monoclinic Li2InPaBr8 [P2/m, monoclinic]; r2SCAN+rVV10; V/N 33 Å³ per atom
CeRhSe3 [Pnma]; DFT-r2SCAN; V/N 22 Å³ per atom
rhombohedral Tl2Fe2O7 [R-3m, rhombohedral]; r2SCAN+U; V/N 11 Å³ per atom
monoclinic C19H18O2 [Cc, monoclinic]; r2SCAN+rVV10; V/N 9 Å³ per atom